Simulation summary

When holes in LiHoGe (P-62m) is calculated with r²SCAN + SOC (remark: The undoped crystal's own electrons and holes change the coefficient by 10 μV/K or more up to 10²⁰ per cm³ at 300 K, up to 10²⁰ at 600 K and up to 10²¹ at 900 K, and the second set's often at heavier doping and lower temperature too. Those values, of which some even have their sign reversed, hang on the overlap, and on giving electrons and holes the same relaxation time. r2SCAN can close a real gap. In the DFT code and without spin-orbit coupling, HSE06 gives these bands no gap), the Seebeck coefficient at 600 K (doping 1e+18 per cm³) is -32 μV/K, the Seebeck coefficient at 600 K (doping 1e+19 per cm³) is -29 μV/K, the Seebeck coefficient at 600 K (doping 1e+20 per cm³) is 9 μV/K and the Seebeck coefficient at 600 K (doping 1e+21 per cm³) is 63 μV/K.
When NaNiAsO4 (R-3) is calculated with HSE, the electronic permittivity is 2.81, the refractive index is 1.68, the birefringence is 0.093, the reflectance below the gap is 0.064 and the electronic polarisability is 8.42 Å³ per formula unit.
We ran r²SCAN+U on Ti3O5 (C2/m) (T/K = 600) and found that its lattice thermal conductivity (a) is 3.6 W/(m K), its lattice thermal conductivity (b) is 6.6 W/(m K) and its lattice thermal conductivity (c) is 3.4 W/(m K).
We ran HSE on electrons in HoAgTe2 (P-421m) and found that its Seebeck coefficient at 900 K (doping 1e+18 per cm³) is -667 μV/K, its Seebeck coefficient at 900 K (doping 1e+19 per cm³) is -469 μV/K, its Seebeck coefficient at 900 K (doping 1e+20 per cm³) is -278 μV/K and its Seebeck coefficient at 900 K (doping 1e+21 per cm³) is -126 μV/K.
We ran r²SCAN on SrNH (Pnma) and found that its mean phonon frequency (Sr) is 124 cm-1, its mean phonon frequency (N) is 336 cm-1 and its mean phonon frequency (H) is 1454 cm-1.
When V4SiSe8 (F-43m) is calculated with r²SCAN, the volume is 20.7 Å³ per atom.
We ran r²SCAN+U on perovskite CaCrO3 and found that its rms displacement at 298 K (O, a) is 0.075 Å, its rms displacement at 298 K (O, b) is 0.074 Å and its rms displacement at 298 K (O, c) is 0.072 Å.
When BaFe2(P2O7)2 (P-1) is calculated with r²SCAN+U, the rms displacement along one axis at 0 K (Ba) is 0.042 Å, the rms displacement along one axis at 0 K (Fe) is 0.039 Å, the rms displacement along one axis at 0 K (P) is 0.040 Å and the rms displacement along one axis at 0 K (O) is 0.058 Å.
We ran r²SCAN + SOC on CB electrons in Ba2Cu2HfSe5 (C2/m) (remark: The undoped crystal's own electrons and holes change the coefficient by 10 μV/K or more up to 10¹⁸ per cm³ at 300 K, up to 10¹⁹ at 600 K and up to 10²⁰ at 900 K, and the second set's often at heavier doping and lower temperature too. Those values hang on the gap, and on giving electrons and holes the same relaxation time. r2SCAN usually makes a gap too narrow. HSE06 gives these bands a gap of 0.67 eV) and found that its Seebeck coefficient at 300 K (doping 1e+18 per cm³) is -380 μV/K, its Seebeck coefficient at 300 K (doping 1e+19 per cm³) is -245 μV/K, its Seebeck coefficient at 300 K (doping 1e+20 per cm³) is -99 μV/K and its Seebeck coefficient at 300 K (doping 1e+21 per cm³) is -24 μV/K.
When ordered CaSe0.5S0.5 (R-3m) (T/K = 600) is calculated with r²SCAN, the lattice thermal conductivity (a) is 4.6 W/(m K), the lattice thermal conductivity (b) is 4.6 W/(m K) and the lattice thermal conductivity (c) is 4.5 W/(m K).
We ran r²SCAN + SOC on hole transport in YSc(BO3)2 (R-3) and found that its Seebeck coefficient at 900 K (doping 1e+18 per cm³) is 845 μV/K, its Seebeck coefficient at 900 K (doping 1e+19 per cm³) is 647 μV/K, its Seebeck coefficient at 900 K (doping 1e+20 per cm³) is 449 μV/K and its Seebeck coefficient at 900 K (doping 1e+21 per cm³) is 252 μV/K.
When Ba3Al2F12 (Pnnm) is calculated with r²SCAN, the rms displacement at 298 K (F, a) is 0.119 Å, the rms displacement at 298 K (F, b) is 0.122 Å and the rms displacement at 298 K (F, c) is 0.108 Å.
When hole transport in Sr3Al2WO9 (P-3m1) is calculated with r²SCAN + SOC, the Seebeck coefficient at 600 K (doping 1e+18 per cm³) is 760 μV/K, the Seebeck coefficient at 600 K (doping 1e+19 per cm³) is 562 μV/K, the Seebeck coefficient at 600 K (doping 1e+20 per cm³) is 369 μV/K and the Seebeck coefficient at 600 K (doping 1e+21 per cm³) is 203 μV/K.
When Zn2TeSe (R3m) is calculated with HSE06 + SOC, the undoped Seebeck coefficient (a, 600 K) is -267 μV/K, the undoped Seebeck coefficient (a, 900 K) is -209 μV/K, the undoped Seebeck coefficient (c, 600 K) is -1022 μV/K and the undoped Seebeck coefficient (c, 900 K) is -717 μV/K.
We ran r²SCAN+rVV10 on AgBiP2Se6 (R-3) and found that its rms displacement along one axis at 0 K (Ag) is 0.066 Å, its rms displacement along one axis at 0 K (Bi) is 0.039 Å, its rms displacement along one axis at 0 K (P) is 0.049 Å and its rms displacement along one axis at 0 K (Se) is 0.049 Å.
When Zn2SiO4 (R-3) is calculated with r²SCAN, the percent change of axes for 1 percent of volume (a) is 0.37 and the percent change of axes for 1 percent of volume (c) is 0.26.